crystal & space group & system & theory & remark & result \\
\hline
interstitial Sn in 42% H a-SiC:H & - & charge state 0, averaged over the lowest-energy site in each cell & r2SCAN+rVV10 on r2SCAN geometries & not checked against measurements; the glass is a bond-switching model & heat of solution relative to bulk Sn 1.65 eV; formation energy with μ_Sn set to the energy of an isolated Sn atom -1.74 eV \\
palladium silicide (Pd2Si) & P-62m & substitutional Fe impurity at the Pd site, lowest-energy inequivalent site & optB86b-vdW on r2SCAN geometries & not checked against measurements & Fe impurity formation energy, referenced to bulk Fe and bulk Pd 1.39 eV \\
titanium diboride (TiB2) & P6/mmm & substitutional Cd impurity at the Ti site & optB86b-vdW on r2SCAN geometries & not checked against measurements; may not be converged with the cell's size & Cd impurity formation energy, referenced to bulk Cd and bulk Ti 6.78 eV \\
zirconium (Zr) & P63/mmc & B trapped at a vacancy, B with 6 Zr neighbors, incl. vacancy formation, μ_B from α-rhombohedral B & RPBE on rescaled r2SCAN geometries & not checked against measurements; a site further from the vacancy may bind it more & solution energy E_sol excluding zero-point energy 1.49 eV \\
CoSi2 & Fm-3m & Cr on Co's site, rich limits set by the pure elements or spontaneous vacancies, ignoring other compounds & RPBE on r2SCAN geometries & not checked against measurements & dissolution energy of Cr from bulk Cr (Co-rich) 2.29 eV; dissolution energy of Cr from bulk Cr (Si-rich) 1.05 eV \\
trinickel silicide (Ni3Si) & Pm-3m & substitutional Mn impurity at the Si site & RPBE on r2SCAN geometries & not checked against measurements & Mn impurity formation energy, referenced to bulk Mn and bulk Si 1.60 eV \\
an extra Rh atom in amorphous GeSe & - & charge +1, Fermi level at mid-gap, mean over cells' lowest sites & PBEsol on r2SCAN geometries & not checked against measurements; a learned potential made the glass & heat of solution relative to bulk Rh -0.86 eV; formation energy with μ_Rh set to the energy of an isolated Rh atom -7.53 eV \\
tantalum disilicide (TaSi2) & P6222 & substitutional Rh impurity at the Si site, Δμi ≤ 0 and vacancy E_f ≥ 0 as the only bounds on the rich limits, no limits from other compounds & optB86b-vdW on r2SCAN geometries & not checked against measurements & dissolution energy of Rh from bulk Rh (Ta-rich) -0.06 eV; dissolution energy of Rh from bulk Rh (Si-rich) 0.62 eV \\
VN & P-6m2 & interstitial Zn & r2SCAN & not checked against measurements; a structure wasn't relaxed in its final electronic state & heat of solution of Zn from bulk zinc 9.81 eV \\
tantalum (Ta) & Im-3m & interstitial Rh atom & RPBE on r2SCAN geometries & not checked against measurements & heat of solution of Rh from bulk rhodium 2.66 eV \\
added Sb atom in a-SiBCN (8% H) & - & +2 charge state, Fermi level at the middle of the gap, averaged over supercells using the most stable site in each & HSE06 on r2SCAN geometries & not checked against measurements; the glass is a bond-switching model; the guest binds to a flaw of the glass in some cells; charge or spin leaves the guest in some cells; the glass settled further in some cells & formation energy with μ_Sb set to the energy of an isolated Sb atom -0.06 eV \\
interstitial Pd in amorphous Zr41Si11N48 & - & seeded in the largest open-volume sites and relaxed, site-averaged & PBEsol on r2SCAN geometries & not checked against measurements; a learned potential made the glass & heat of solution relative to bulk Pd -0.25 eV \\
RhSi & Pnma & Ga on Si's site, rich limits set by the pure elements or spontaneous vacancies, ignoring other compounds & r2SCAN & not checked against measurements & dissolution energy of Ga from bulk Ga (Rh-rich) -1.07 eV; dissolution energy of Ga from bulk Ga (Si-rich) 0.62 eV \\
hafnium diboride (HfB2) & P6/mmm & substitutional Li impurity at the Hf site, Δμi ≤ 0 and vacancy E_f ≥ 0 as the only bounds on the rich limits, no limits from other compounds & r2SCAN & not checked against measurements; may not be converged with the cell's size & dissolution energy of Li from bulk Li (Hf-rich) 2.56 eV; dissolution energy of Li from bulk Li (B-rich) -0.65 eV \\
extra W atom in organosilicate glass (SiCOH) with CH2 as a quarter of its bridges & - & charge state 0, averaged over the lowest-energy site in each cell & HSE06 on r2SCAN geometries & not checked against measurements; the glass is a bond-switching model & formation energy with μ_W set to the energy of an isolated W atom -2.57 eV \\
an extra Au atom in amorphous Si3N4 & - & charge 0, mean over cells' lowest sites & r2SCAN+rVV10 on r2SCAN geometries & not checked against measurements; a learned potential made the glass; the guest binds to a flaw of the glass in some cells & heat of solution relative to bulk Au 2.23 eV; formation energy with μ_Au set to the energy of an isolated Au atom -1.59 eV \\